When Si substituting for Ni at the coincidence interface of Pnma NiSi(010) with Ta-terminated WC-type TaN(0001) (one antisite atom per 1.42 nm², matched at 5:19 surface cells, rotated by 7.4°, TaN strained by 3.5% and -3%) is calculated with r2SCAN (remark: not checked against measurements; an idealized interface, with no sites tried inside the TaN; a lower, rearranged form on a fracture surface isn't counted; the host has moments that may be an artifact; the conductor would break within itself first), the ΔE_seg^s, bulk NiSi substitutional site → NiSi fracture surface, antisite atom (negative if segregation is favored) is -2.82 eV.